When a substitutional Be impurity at the Al site in ordered AlSb0.5As0.5 (space group P-4m2, #115) (ordered phase of the alloy) is calculated with DD-RSH-CAM, the dNN(Be–As) at q = 0 is 2.30 Å, the Be dopant offset from the lattice site at q = 0 is 0.11 Å, the dNN(Be–As) at q = -1 is 2.34 Å and the Be dopant offset from the lattice site at q = -1 is 0.00 Å.